First-principles data

crystal & case & method & remark & out-of-plane IR intensity per cell [km/mol] \\
\hline
α-cristobalite SiO2(101) surface with 4.9 single silanol groups per nm² & band of the twist of CH2 bonded to two C (the higher in wavenumber of 2 such; one mode per cell) at the reacting site after the step O-H* + Ir(MeCp)(chd) → O-Ir(chd)* + MeCpH (chd = 1,3-cyclohexadiene), 1.6 nm² supercell & GGA-PBEsol & not checked against measurements; the product may have lower forms & 0.2 \\